DFT results

DFT-r2SCAN gives a Ga atom (bonded to 4 O; 3.81 Å from the defect) at interstitial H (charge -1; as a hydroxyl; nearest metals Zn at 2.4 Å, In at 2.7 Å, In at 2.8 Å, Zn at 2.9 Å and In at 2.9 Å) in amorphous InGaZnO4 of low density (4.75 g/cm³) (remark: such values missed their lab check; a learned potential made the glass; metals trap two of the electrons, and in HSE06 such forms are almost never as stable as charge +1; includes a lasting rearrangement of the glass) a ⁷¹Ga quadrupole coupling constant (C_Q) of 29.8 MHz and a quadrupolar asymmetry parameter ηQ of 0.30.